Calculated properties

compound; symmetry; method; result
Sn₂SrTe₃; Immm, no. 71; r2SCAN+rVV10; "b-axis hole mass m_h,b 0.083 m0; hole effective mass along the a axis 0.25 m0; m_h* along c 0.38 m0"
C₁₀H₂₀N₂O₈; Pc, no. 7; r2SCAN+rVV10; "hole mass along an axis tilted 10° from [101] 6.3 m0; hole mass along an axis tilted 4° from [101̄] 41 m0"
HfP₂Se₆; R3, no. 146; r2SCAN+rVV10; "m* of holes parallel to the (001) plane 1.2 m0; m_h* along c 6.3 m0"
Mo₂YLaO₈; I4̄, no. 82; r2SCAN+U; "m* of holes parallel to the (001) plane 6.2 m0; m_h* along c 3.2 m0"
ZnMgSi₂O₆ orthopyroxene; -; DFT (r2SCAN); "hole effective mass along the a axis 5.9 m0; m_h* along c 7.0 m0; b-axis hole mass m_h,b 19 m0"
NiAsO₄; I4₁md, no. 109; r2SCAN+U; "m* of holes parallel to the (001) plane 3.3 m0; m_h* along c 3.1 m0"
Ag8GeS6; Pmn21; DFT (r2SCAN); "b-axis hole mass m_h,b 1.4 m0; m_h* along c 1.5 m0; hole effective mass along the a axis 3.0 m0"
AuHgAg₂Cl₆; P1, no. 1; r2SCAN+rVV10; "hole mass along an axis tilted 2° from [011] 4.5 m0; hole mass along an axis tilted 22° from [11̄0] 17 m0"
NpAc₂Tl₂S₆; C2/m, no. 12; r2SCAN+rVV10; "hole mass along an axis tilted 12° from [101̄] 0.93 m0; hole mass along an axis tilted 13° from [101] 3.7 m0; b-axis hole mass m_h,b 3.9 m0"
CsMnI2Br; I4cm; r2SCAN+U+rVV10; "m* of holes parallel to the (001) plane 0.78 m0; m_h* along c 19 m0"
FeCu₂F₆; P2₁/c, no. 14; r2SCAN+U; "hole effective mass at 22° from the normal to the bc plane 4.6 m0; b-axis hole mass m_h,b 19 m0"
C₁₄H₁₅N₅O₆; Pc, no. 7; r2SCAN+rVV10; "m_h* along c 8.7 m0; b-axis hole mass m_h,b 21 m0"
SnRb₄SiSe₆; P1, no. 1; r2SCAN+rVV10; "hole mass along an axis tilted 13° from [111̄] 3.0 m0; hole mass along an axis tilted 7° from [11̄1] 6.6 m0; hole mass along an axis tilted 16° from [11̄1̄] 16 m0"
CrTa2O5N; Pc; r2SCAN+U; "b-axis hole mass m_h,b 7.5 m0; valence-band hole effective mass at an angle of 7° to the reciprocal axis c* 12 m0; valence-band hole effective mass at an angle of 7° to a 18 m0"
PdTl₂LiF₆; I4/mmm, no. 139; DFT (r2SCAN); "m* of holes parallel to the (001) plane 22 m0; m_h* along c 17 m0"
Ba₂CN₂F₂; P3̄m1, no. 164; DFT (r2SCAN); "m* of holes parallel to the (001) plane 17 m0; m_h* along c 33 m0"
Mg₂Na₂SbP; P4mm, no. 99; DFT (r2SCAN); "m* of holes parallel to the (001) plane 0.38 m0; m_h* along c 4.5 m0"
MoNbS₄; Pm, no. 6; r2SCAN+rVV10; "b-axis hole mass m_h,b 0.74 m0; hole effective mass along the a axis 0.75 m0; hole effective mass m_h* normal to the (001) plane 9.8 m0"
Tc₂Ho₅O₁₂; C2/m, no. 12; DFT (r2SCAN); "valence-band hole effective mass at an angle of 2° to a 2.1 m0; b-axis hole mass m_h,b 8.6 m0; valence-band hole effective mass at an angle of 2° to the reciprocal axis c* 10 m0"
FeBO3; P63/mmc; r2SCAN+U; "m* of holes parallel to the (001) plane 1.1 m0; m_h* along c 7.2 m0"
C₁₂H₁₈N₄O₆; P2₁/c, no. 14; r2SCAN+rVV10; "m_h* along c 7.0 m0; b-axis hole mass m_h,b 7.7 m0"
TiHfLi₄O₆; C2, no. 5; DFT (r2SCAN); "valence-band hole effective mass at an angle of 9° to the reciprocal axis c* 1.2 m0; valence-band hole effective mass at an angle of 9° to a 3.1 m0; b-axis hole mass m_h,b 3.8 m0"
ZnSrOTe; Cmc2₁, no. 36; DFT (r2SCAN); "hole effective mass along the a axis 0.19 m0; b-axis hole mass m_h,b 1.6 m0; m_h* along c 2.0 m0"
TiInCs₂I₆; C2/m, no. 12; r2SCAN+U+rVV10; "hole effective mass at 3° from the normal to the bc plane 0.57 m0; b-axis hole mass m_h,b 0.64 m0; hole effective mass at 3° from the c axis 0.87 m0"